rhombohedral CrZrSe3 (space group R-3) / r2SCAN / Cr 3d electron count per atom (filled states): 4.7 / Cr 3d-band center vs. EF (occupied states): -2.65 eV / Zr 4d electron count per atom (filled states): 2.8 / Se 4p electron count per atom (filled states): 4.6 / Se 4p-band center vs. EF (occupied states): -3.68 eV
orthorhombic FeNi4Pt (space group Cmmm) / r2SCAN / real permittivity ε′ at 633 nm: -11 / imaginary part of the dielectric function at 633 nm: 29
monoclinic Cu5Sn (space group C2) / r2SCAN / ⟨q_Bader⟩(Cu): -0.06 e / ⟨q_Bader⟩(Sn): 0.29 e
orthorhombic LaVSe3 (space group Pnma) / r2SCAN / depth of the opposite-spin VBM below the overall VBM: 0.12 eV / CBM offset between the two spin channels: 0.29 eV